Calculated properties

compound & space group & system & theory & remark & surface energy [J/m²] & observed \\
\hline
ordered Mg$_{0.5}$Zn$_{0.5}$O(11$\bar{2}$0) surface & R3m & thickness t = 9.8 Å & LDA & doubtful: it includes the strain energy of another functional's geometry & 1.4 & - \\
C$_2$Ru(100) surface & Pmmn & thickness t = 5.1 Å & PBEsol & doubtful: the cells may differ in a second way, such as a distortion that only some of them made, so their differences needn't come from the stated change & 3.3 & - \\
CSi$_9$(100) surface & Imm2 & thickness t = 7.3 Å & MACE-MPA-0 (machine-learned potential) & - & 1.1 & - \\
β-Ge$_3$N$_4$(0001) surface & P6$_3$/m & thickness t = 6.2 Å & MACE-MPA-0 (machine-learned potential) & - & 1.7 & - \\
Cd$_2$S$_2$SeZn(010) surface & Imm2 & thickness t = 12.2 Å & PBE & doubtful: it includes the strain energy of another functional's geometry & 0.4 & - \\
η2-AlCu(100) surface & - & thickness t = 10.9 Å & r2SCAN & doubtful: it includes the strain energy of another functional's geometry & 1.7 & - \\
CGe$_5$(100) surface & Imm2 & thickness t = 3.8 Å & PBE & - & 0.6 & - \\
LaYO3 & P3m1 & (11-20) surface, 7.6 Å film & PET-OMAD-S+D3(BJ) (machine-learned potential) & - & 1.4 & - \\
O$_2$Sn(0001) surface & P3$_1$21 & thickness t = 8.5 Å & PBE & - & 0.4 & - \\
NaCrSe2 & R-3m & (11-20) surface, 5.7 Å film & PBE & - & 0.7 & - \\
Hf$_2$Nb$_3$(010) surface & Fmmm & thickness t = 7.4 Å & PET-MAD-S 1.6 (machine-learned potential) & - & 1.8 & - \\
CIn$_2$Te(11$\bar{2}$0) surface & R3m & thickness t = 8.0 Å & PET-OMat-S (machine-learned potential) & - & 0.4 & - \\
aurostibite (AuSb$_2$) & - & (001) surface, thickness t = 6.8 Å & revPBE & doubtful: it includes the strain energy of another functional's geometry & 0.4 & - \\
rock-salt CNb(001) surface & Fm$\bar{3}$m & thickness t = 13.3 Å & r2SCAN & doubtful: it includes the strain energy of another functional's geometry & 1.4 & CNb (Fm-3m): mean surface energy = 2.35 J/m² \\
Ni3Cd2Sn2 & C2/m & (110) surface, 8.0 Å film & PBEsol & doubtful: it includes the strain energy of another functional's geometry & 1.1 & - \\
Ge$_2$Si$_2$TiZr(110) surface & F222 & thickness t = 4.3 Å & r2SCAN+rVV10 & doubtful: it includes the strain energy of another functional's geometry & 1.4 & - \\
B20 MnSi(001) surface & - & thickness t = 4.5 Å & PBE & - & 2.0 & - \\
Ge$_2$NiPd(010) surface & Pmn2$_1$ & thickness t = 5.6 Å & PBE & - & 1.3 & - \\
Al$_2$GaIn$_2$Sb$_5$(100) surface & Imm2 & thickness t = 9.1 Å & PBE & - & 0.4 & - \\
D019 Mg$_3$Sn(0001) surface & - & thickness t = 10.3 Å & LDA & doubtful: it includes the strain energy of another functional's geometry & 0.6 & - \\
Al$_2$BaTe$_4$(100) surface & I422 & thickness t = 16.9 Å & PET-MAD-S 1.6+D3(BJ) (machine-learned potential) & - & 0.3 & - \\
Ba$_2$CaF$_6$(11$\bar{2}$0) surface & P$\bar{3}$m1 & thickness t = 6.3 Å & WC & doubtful: it includes the strain energy of another functional's geometry & 0.5 & - \\
Li$_2$NbO$_6$Ta(11$\bar{2}$0) surface & R$\bar{3}$ & thickness t = 7.7 Å & MACE-MPA-0+D3(BJ) (machine-learned potential) & - & 1.4 & - \\
ordered Ga$_{0.5}$Al$_{0.5}$Sb(11$\bar{2}$0) surface & R3m & thickness t = 6.5 Å & PBEsol & - & 0.6 & - \\
rutile GeO2 & P42/mnm & (110) surface, 6.3 Å film & PET-MAD-S 1.6 (machine-learned potential) & - & 0.9 & - \\
Ag$_2$BrCl$_4$Cu$_3$(11$\bar{2}$0) surface & R3m & thickness t = 3.9 Å & LDA & doubtful: it includes the strain energy of another functional's geometry & 0.2 & - \\
Lu2PBi & R-3m & (11-20) surface, 6.0 Å film & MACE-MPA-0 (machine-learned potential) & - & 1.0 & - \\
AsK$_4$PZn(11$\bar{2}$0) surface & R3m & thickness t = 5.6 Å & PBEsol & - & 0.3 & - \\
Co2NiSi6 & P-3m1 & (10-10) surface, 13.1 Å film & MACE-MPA-0 (machine-learned potential) & - & 1.6 & - \\
GeSiO4 & P21/c & (010) surface, 6.5 Å film & rigid-ion Morse (force field) & - & 1.9 & - \\
LiO$_3$Ta(010) surface & Cmcm & thickness t = 11.3 Å & MACE-MPA-0 (machine-learned potential) & - & 2.7 & - \\
CoCuNi(100) surface & C2/m & thickness t = 18.3 Å & LDA & doubtful: it includes the strain energy of another functional's geometry & 2.8 & - \\